DFT results

| Compound | Space group | Case | Method | Shear modulus [GPa] | Young's modulus [GPa] |
|---|---|---|---|---|---|
| LiSbS2 | No. 166 | - | r²SCAN | 29 | 73 |
| BaAg6Mg2Ge4O12 | No. 12 | - | r²SCAN | 52 | 137 |
| NaNi3O6 | No. 12 | - | r²SCAN+U | 33.1 | 86.1 |
| FeNi9 | No. 83 | - | r²SCAN | 104 | 269 |
| YTh4N5 | R-3m | - | r²SCAN | 94 | 240 |
| Ca2(O2)F2 | No. 194 | - | r²SCAN+rVV10 | 37 | 97 |
| ordered Na0.5Li0.5N | No. 62 | - | r²SCAN | 32 | 79 |
| CaTi4N5 | No. 166 | - | r²SCAN | 180 | 434 |
| OsPt7BeSi3 | R3m | - | r²SCAN | 75 | 202 |
| KLiLaTaO5 | No. 129 | - | r²SCAN | 29 | 77 |
| ScZrN2 | No. 166 | - | r²SCAN+rVV10 | 177 | 427 |
| Sr3AgHClF3 | No. 44 | - | r²SCAN | 13 | 34 |
| rutile vanadium(IV) oxide | - | - | r²SCAN | 121 | 312 |
| RaTe | Fm-3m | - | r²SCAN+rVV10 | 17 | 43 |
| PbSc2Te3Se | No. 62 | - | r²SCAN | 24 | 61 |
| CsCo2As2 | No. 139 | - | r²SCAN | 38 | 91 |
| YAg3 | No. 59 | - | r²SCAN | 25 | 69 |
| Re3Os4Pt | P-6m2 | - | r²SCAN | 251 | 624 |
| CaYMgSi2 | No. 62 | - | r²SCAN | 53 | 125 |
| Sr4Fe4O11 | No. 65 | - | r²SCAN+U | 83 | 210 |
| TaIrAl | No. 63 | - | r²SCAN | 116 | 301 |
| Ni3SiO5 | C2/m | - | r²SCAN | 99 | 252 |
| ordered Ta0.5Nb0.5C | No. 194 | - | r²SCAN | 218 | 534 |
| Ni2MnS3 | P63/mmc | - | r²SCAN | 56 | 142 |
| gamma-BiBO | - | - | r²SCAN | 112 | 267 |
| Ca2Tm2Cu5O10 | No. 14 | - | r²SCAN+U | 54 | 143 |
| Na2VO2F | C2/m | - | r²SCAN+U | 67 | 165 |
| trirubidium phosphate | No. 62 | - | r²SCAN | 17 | 45 |
| LiZnPSe4 | No. 82 | - | r²SCAN+rVV10 | 14 | 36 |
| Ta4CrSi3 | No. 140 | NM calculation | r²SCAN | 128 | 325 |
| Al32O47 | No. 5 | - | r²SCAN | 160 | 396 |
| AlV3O6F2 | No. 51 | - | r²SCAN+U | 91 | 229 |